Simulation summary

Calculations on ScBP<sub>2</sub> (P-3m1, trigonal) with DFT (PBEsol) yield an electronic density of states near the Fermi level (within about 0.2 eV) of 0.271 states/eV per atom.